Al₂BiSbO₈ [No. 71] / SCAN0 / computed band gap 3.07 eV
Rb2MoOCl5 [I4mm], +1% biaxial strain in the (110) plane / DD-r2SCANH / computed band gap 4.65 eV
Mn₂IrO₄ [No. 10] / hybrid DFT (HSE06) / computed band gap 1.76 eV
BaCu₂O₃ [No. 65], (001) in-plane biaxial strain of -0.5% / PBEsol+DMFT / computed band gap 1.03 eV
Cs₂H₂SSe [No. 2] / r2SCAN+D4 / computed band gap 3.39 eV
SiS₂ (silicon disulfide) [No. 140] / HSEsol / computed band gap 4.11 eV
Pb₃CdSe₄ [No. 123], (100) in-plane biaxial strain of -2% / B1WC (remark: doubtful: the k-points may have missed a band edge, or a crossing of bands) / computed band gap 0.50 eV
LaVO₃ (lanthanum vanadite) [No. 74] / PBEsol+SOC / computed band gap 0.00 eV; vs experimental value: LaVO3 (Pnma): optical gap 1.0 eV (indirect absorption edge, approximate)
NaLiSc₂S₄ [No. 156], at a pressure of 8 GPa / GW (G₀W₀@r2SCAN) / computed band gap 2.80 eV
CrMnPt₄Al₂ [No. 99] / hybrid DFT (HSE06) / computed band gap 0.00 eV
ScV2B6 [P6/mmm], P6/mmm order with 42% unlike pairs / optB88-vdW / computed band gap 0.00 eV
CaGeO3 wollastonite [P-1], +2.4% biaxial strain in the (001) plane, other dimensions held / DFT (r2SCAN) / computed band gap 3.99 eV